Calculated properties

- Al7 Ga1 N8 (Cm), aluminum-site bismuth, ordered alloy, Wyckoff position 4b, coordinated by 4 N at an average distance of 1.89 Å: DFT (r2SCAN) local moment on the Bi atom (charge -1, in its PAW sphere) 0.34 μB